Simulation summary

HSE06 on r2SCAN geometries run on low-density a-InGaZnO4 model with ρ = 5.53 g·cm⁻³, O atom (bonded to 2 In and 1 Ga; 3.15 Å from the defect) at interstitial H (charge -1; as H on metal; nearest metals In at 1.9 Å, In at 2.3 Å, Ga at 3.2 Å, In at 3.2 Å and In at 3.3 Å) (remark: such values missed their lab check; a learned potential made the glass; usually not the lowest form at this charge) finished: quadrupole coupling C_Q of ¹⁷O = 4.95 MHz